First-principles data

## D03 Cu3Al
EAM (force field) results
VRH shear modulus G: 24.50 GPa
Young's modulus (Voigt–Reuss–Hill average): 68.75 GPa
second-order elastic constant C11: 122.3 GPa
second-order elastic constant C12: 116.8 GPa
second-order elastic constant C44: 68.95 GPa
Voigt-Reuss-Hill Poisson ratio ν_VRH: 0.403
experiment: Cu3Al (bcc, Im-3m): Young's modulus 81.4 GPa (polycrystal, 873 K)